{"formula": "Pd8AuSn2", "sg": "Immm", "case": "(001)-oriented surface, 12.0-Å-thick slab", "xc": "r2SCAN+rVV10", "surface energy [J/m²]": 1.80}
{"formula": "Hf4NbN5", "sg": "I4/m", "xc": "r2SCAN", "density of states within about 0.2 eV of the Fermi level [states/eV per atom]": 0.241}
{"formula": "Ba5B4O10F2", "sg": "C2/c", "xc": "r2SCAN+D3(BJ)-ATM", "theoretical widest gap near the Fermi level [eV]": 5.296, "theoretical gap between filled and empty levels [eV]": 5.296}
{"formula": "PbC2N2S2", "sg": "C2/c", "case": "neutral N-on-C antisite, 28-atom cell", "xc": "HSE06", "theoretical widest gap near the Fermi level [eV]": 1.781, "theoretical gap between filled and empty levels [eV]": 1.781, "net spin moment of the cell [μB]": 1, "largest spin moment on one atom [μB]": 0.729}
{"formula": "Ti3Ag2", "sg": "I4/mmm", "case": "Pb on the Ag site (Pb_Ag), on 1 of 18 sublattice sites", "xc": "HSE06", "remark": "doubtful: the cells may differ in a second way, such as a distortion that only some of them made, so their differences needn't come from the stated change", "substitution energy [eV]": -0.44}
{"formula": "W2S3Se", "sg": "Imm2", "xc": "r2SCAN+D3(BJ)", "lattice constant a [Å]": 3.199, "lattice constant b [Å]": 25.23, "lattice constant c [Å]": 5.537}
{"formula": "Ti8C5", "sg": "R-3m", "case": "Rh substituting for Ti (3-fold site), 1 in 16", "xc": "HSE06", "remark": "doubtful: it includes the strain energy of another functional's geometry", "substitution energy [eV]": 1.05}
{"formula": "Sc4RuIr3", "sg": "I4/mmm", "case": "neutral Ru-on-Ir antisite (site 2 of 2), 32-atom cell", "xc": "SG4", "density of states within about 0.4 eV of the Fermi level [states/eV per atom]": 0.365}
{"formula": "In6AlP2As5", "sg": "Cm", "case": "neutral Al on the P site (Al_P) (next to 4 In), calculated in a cell of 42 atoms", "xc": "PBEsol+D3", "remark": "doubtful: the moment doesn't fit the electron count, so bands are partly filled on this k-mesh", "net spin moment of the cell [μB]": 0.986, "largest spin moment on one atom [μB]": 0.248}
{"formula": "CdZn2STe2", "sg": "P3m1", "case": "(11-20)-oriented surface, 8.5-Å-thick slab", "xc": "r2SCAN+SOC", "theoretical smallest direct gap [eV]": 1.938}
{"formula": "Ba4In2Te3Se5", "sg": "P1", "xc": "r2SCAN", "formation energy [eV per atom]": -1.50}
{"formula": "Tl2HgSiSe4", "sg": "I-42m", "case": "neutral vacant Tl site (Va_Tl), pure-element reservoirs, 32-atom supercell", "xc": "r2SCAN+SOC", "remark": "doubtful: it includes the strain energy of another functional's geometry", "formation energy [eV]": 1.34}
{"formula": "LiSnPbCl5", "sg": "P1", "xc": "r2SCAN", "remark": "doubtful", "hole mass (harmonic mean over directions) [m_e]": 1.263}
{"formula": "LiBa5Nb4O15", "sg": "R-3m", "case": "neutral vacant O site (Va_O) (site 3 of 3), calculated in a cell of 25 atoms", "xc": "PBEsol", "density of states within about 0.4 eV of the Fermi level [states/eV per atom]": 0.246}
{"formula": "BiIn3Sb2Te9", "sg": "Cm", "case": "2D slab, N = 2 layers", "xc": "rev-vdW-DF2", "remark": "doubtful", "electron affinity [eV]": 4.96}
{"formula": "SnGe2Si13", "sg": "Cm", "xc": "LDA", "theoretical gap between filled and empty levels [eV]": 0.101}
{"formula": "Ti3InAl2", "sg": "P4/mmm", "xc": "PET-OMat-S (machine-learned potential)", "formation energy [eV per atom]": -0.33}
{"formula": "TaNb2Co9", "sg": "R-3m", "xc": "PBEsol", "lattice constant a [Å]": 5.092, "lattice constant c [Å]": 18.50, "density [g/cm³]": 10.76, "mean distance to the nearest neighbour [Å]": 2.459, "shortest distance between two atoms [Å]": 2.403}
{"formula": "V2Nb3Ta2C7", "sg": "R3m", "xc": "rev-vdW-DF2", "remark": "doubtful: it includes the strain energy of another functional's geometry", "formation energy [eV per atom]": -0.62}
{"formula": "Zr2Pt3Si4", "sg": "Cmce", "xc": "HSE06", "density of states within about 0.4 eV of the Fermi level [states/eV per atom]": 0.261}
{"formula": "IrCo5", "sg": "P-62m", "case": "(10-10)-oriented surface, 7.5-Å-thick slab", "xc": "r2SCAN", "magnetic moment [μB per atom]": 1.72}
{"formula": "Hf4InC2As", "sg": "P-6m2", "case": "(11-20)-oriented surface, 6.7-Å-thick slab", "xc": "LDA", "density of states within about 0.2 eV of the Fermi level [states/eV per atom]": 0.567}
{"formula": "Sc2FeAl4Ge2", "sg": "I4/mmm", "xc": "PET-OMat-S (machine-learned potential)", "volume [Å³ per atom]": 17.3}
{"formula": "BaPt2Zn2", "sg": "I4/mmm", "case": "(100)-oriented surface, 4.3-Å-thick slab", "xc": "AM05", "remark": "doubtful: it includes the strain energy of another functional's geometry", "surface energy [J/m²]": 1.18}